At the CCSD(T)//PBE0-D3(BJ) level, the gas-phase reaction Zn(iPr)2 + H2O → Zn(iPr)(OH) + C3H8 (remark: not checked against measurements) shows a reaction enthalpy at 298 K of -78.0 kJ mol⁻¹. At the ωB97M(2)//PBE0-D3(BJ) level, the gas-phase reaction SiH3(NiPr2) + NH3 → SiH2(NH2)(NiPr2) + H2 shows a reaction enthalpy at 298 K of -51.8 kJ mol⁻¹. At the PBE0-D3(BJ)//ωB97X-D3(BJ) level, the gas-phase reaction Hf(N(CH3)2)4 + Si(NH2)4 → Hf(NHSi(NH2)3)(N(CH3)2)3 + HN(CH3)2 (second reactant: a molecular model of an amino group; surface modeled: silicon nitride) (remark: not checked against measurements; the new group bends back onto the metal, which a surface may not allow) shows an enthalpy of reaction at 298 K of -42.9 kJ mol⁻¹. According to r²SCAN-D4//PBE0-D3(BJ), the gas-phase reaction RuCpEt(CO)2 + H2O → RuCp(OH)(CO)2 + C2H6 (remark: not checked against measurements) has a reaction enthalpy at 298 K of 14.1 kJ mol⁻¹.